DFT results

With r2SCAN + transition-state theory with a kT/h prefactor, we obtain for a Ge dangling bond (backed by two O and one Ge) near the interface of GeO2 on Ge(001) (model 2) (1.1 Å into the amorphous GeO2 from interface 1, total charge 0, reaction: Ge-H → H in one of that atom's back bonds) (remark: one path at one site in one model; the bonds that change differ from those named; not checked against measurements) a base-10 logarithm of the zero-point-corrected forward rate in s⁻¹ at 125 °C of -7.6, a base-10 logarithm of the zero-point-corrected forward rate in s⁻¹ at 400 °C of 1.0, a log10 of the ZPE-corrected reverse rate constant in s⁻¹ at 125 °C of 1.6 and a log10 of the ZPE-corrected reverse rate constant in s⁻¹ at 400 °C of 6.4.
With HISS + transition-state theory with a kT/h prefactor, we obtain for a defect-free Si-O bonding site near the interface of an a-HfO2 film on a-SiO2 (model 2) (0.7 Å into the amorphous SiO2 from interface 1, total charge 0, reaction: Si-O + H2 → Si-H + H-O) (remark: one path at one site in one model; not checked against measurements) a base-10 logarithm of the zero-point-corrected forward rate in s⁻¹ at 125 °C of -24.0, a base-10 logarithm of the zero-point-corrected forward rate in s⁻¹ at 400 °C of -8.7, a log10 of the ZPE-corrected reverse rate constant in s⁻¹ at 125 °C of 4.9 and a log10 of the ZPE-corrected reverse rate constant in s⁻¹ at 400 °C of 8.4.
Calculations on near-interface trivalent silicon (two Si back bonds, one O back bond), HfSiO4 on Si(001) (0.7 Å into the Si from interface 1, the upper (001) face of Si against HfSiO4, total charge -1, reaction: Si-H + H in a bond of the channel → bare Si + H2) with r2SCAN + transition-state theory with a kT/h prefactor (remark: one path at one site in one model; the bonds that change differ from those named; the H2 is bound to the site; the reactants have a lower arrangement; the same calculation in HSE06 missed its lab check) yield a base-10 logarithm of the zero-point-corrected forward rate in s⁻¹ at 125 °C of 3.8 and a base-10 logarithm of the zero-point-corrected forward rate in s⁻¹ at 400 °C of 7.8.
Calculations on a C dangling bond (backed by three Si) near the interface of SiO2 on the polar faces of 4H-SiC (model 3) (0.7 Å into the 4H-SiC from interface 2, the C face, (000-1), of 4H-SiC against SiO2, total charge 0, reaction: C• + H2 → C-H + H) with LC-ωPBE + transition-state theory with a kT/h prefactor (remark: one path at one site in one model; the same calculation in HSE06 missed its lab check) yield a base-10 logarithm of the zero-point-corrected forward rate in s⁻¹ at 125 °C of 9.8, a base-10 logarithm of the zero-point-corrected forward rate in s⁻¹ at 400 °C of 11.3, a log10 of the ZPE-corrected reverse rate constant in s⁻¹ at 125 °C of 9.1 and a log10 of the ZPE-corrected reverse rate constant in s⁻¹ at 400 °C of 10.9.